DFT results

We ran PBEsol ΔSCF on r²SCAN+rVV10 geometries on a C atom (bonded to H, 2 C and Ru; one of 4 alike) of intact adsorbed tricarbonyl(1,3-cyclohexadiene)ruthenium on Mo(110)-(2×1) with 0.5 ML of O in threefold hollow sites (coverage 0.89 per nm²) (remark: not checked against measurements; a bond of the surface opens) and found that its core-level C 1s binding-energy shift (relative to C bonded to H, 2 C and Ru in gaseous Ru(chd)(CO)3, a mean over 4 such atoms, after adding the adsorbate-free surface's work function) is -1.28 eV.
We ran RPBE ΔSCF on r²SCAN+rVV10 geometries on a C atom (in CH3; bonded to 3 H, and to 3 W of the surface) of the adsorbed product of the step AlMe3 → AlMe2* + Me* on W(110)-(2×1) with 0.5 ML of O in threefold hollow sites (coverage 0.88 per nm²) (remark: not checked against measurements; the product may have lower forms) and found that its ΔBE(C 1s) vs. C bonded to 3 H and Al in AlMe3(g) (adsorbate-free surface work function added) is -0.58 eV.